DFT results

compound	symmetry	case	theory	remark	result
Li<sub>4</sub>ZnN<sub>2</sub>	R-3m	-	DFT-PBEsol	-	enthalpy of formation -0.5 eV per atom
Ti<sub>2</sub>Au<sub>2</sub>CuZnAl<sub>2</sub>	P-4m2	-	DFT-HSE06	-	volume per atom 15 A^3/atom
InGa<sub>2</sub>N<sub>2</sub>Sb	P1	-	DFT-PBEsol	doubtful: it relaxed to a cell whose proportions differ from the given one's by over 8%	DOS within ~0.4 eV of E<sub>F</sub> 0.200 states/eV per atom
Sn<sub>2</sub>GeSi<sub>9</sub>	P3m1	under uniaxial strain of +2.4% in the [0001] direction	GFN1-xTB (tight binding)	-	E<sub>strained</sub> − E<sub>unstrained</sub> 5.672 meV per atom; applied uniaxial stress (σ > 0 for tension) 2.997 GPa